{"formula": "MoSnSe4", "case": "sheet", "xc": "DFT-PBEsol", "average DOS within approximately ±0.2 eV of the Fermi level [states/eV per atom]": 0.571}
{"formula": "V₃Mn₃Sn₂", "sg": "Pm, No. 6", "case": "-2% uniaxial deformation along [010]", "xc": "DFT-PBE", "remark": "doubtful", "average DOS within approximately ±0.2 eV of the Fermi level [states/eV per atom]": 0.695, "spin polarisation of the electronic states near the Fermi level [%]": 11.32, "largest atomic spin magnetic moment [μB]": 2.239}
{"formula": "CsCl-type PtAl", "case": "+1.5% biaxial (001) strain at constant perpendicular cell length", "xc": "DFT (LDA)", "average DOS within approximately ±0.2 eV of the Fermi level [states/eV per atom]": 0.338, "ΔE vs. the undeformed cell [meV atom⁻¹]": 8.177, "mean in-plane normal stress in the tension-positive convention [GPa]": 6.070}
{"formula": "SnGeSe₄", "sg": "P2/m, No. 10", "case": "+3% biaxial (100) strain at constant perpendicular cell length", "xc": "PBE+D3(BJ)", "remark": "doubtful", "average DOS within approximately ±0.2 eV of the Fermi level [states/eV per atom]": 0.152, "ΔE vs. the undeformed cell [meV atom⁻¹]": 17.32}
{"formula": "NiTi₂", "sg": "Fm-3m, No. 225", "xc": "WC", "average DOS within approximately ±0.2 eV of the Fermi level [states/eV per atom]": 1.738}
{"formula": "gold dioxide (AuO₂)", "sg": "Cmcm, No. 63", "xc": "DFT (LDA)", "average DOS within approximately ±0.2 eV of the Fermi level [states/eV per atom]": 0.776}
{"formula": "Ti₄Si₃Ge", "sg": "Fmmm, No. 69", "case": "-2.4% uniaxial deformation along [001]", "xc": "LAK", "average DOS within approximately ±0.2 eV of the Fermi level [states/eV per atom]": 0.524}
{"formula": "TiHI", "sg": "P6₃/mmc, No. 194", "xc": "DFT-PBEsol", "average DOS within approximately ±0.2 eV of the Fermi level [states/eV per atom]": 0.881, "spin polarisation of the electronic states near the Fermi level [%]": 99.29, "largest atomic spin magnetic moment [μB]": 1.682}